Calculated properties

BaZn (P4/mmm, #123), on the lattice of BaMg by HISS → electronic DOS in a window of about ±0.2 eV centered on the Fermi energy 0.777 states/eV per atom, Fermi velocity averaged over the Fermi surface 5.649 10⁵ m/s